DFT results

Task: estimate the r2SCAN+rVV10 result for Tl3AlCl6 (Cmc21).
Answer: formation energy -1.5 eV/atom

Q: What does r2SCAN give for Zr4BN2 (C2/m)?
A: The formation energy is -1.3 eV/atom.